Task: estimate the Boltzmann equation in the hybrid HSE06 result for BiGaSb2O8 [C2/c] (temperature: 300).
Answer: orientationally averaged κ_ph at room temperature from the BTE with HSE06 force constants 6.10 W/m·K, κ_L along the lowest-κ_L direction (HSE06, 300 K) 4.50 W/m·K, ratio of the largest to the smallest principal lattice thermal conductivity at room temperature calculated with the HSE06 hybrid functional 1.8, HSE06 average phonon linewidth-to-frequency ratio at room temperature 1.3 % and coherence fraction κ_C/κ_L at room temperature (HSE06, BTE) 6.65 %